Simulation summary

## rhodium metal (001) in Fm-3m, no. 225, slab thickness = 5.7 Å
WC results
work function φ: 5.06 eV
measured: Rh (fcc, Fm-3m): work function = 4.8 eV (photoelectric)

## HfMoN₂ (11-20) in P-6m2, no. 187, slab thickness = 8.8 Å
DFT (PBEsol) results
work function φ: 4.07 eV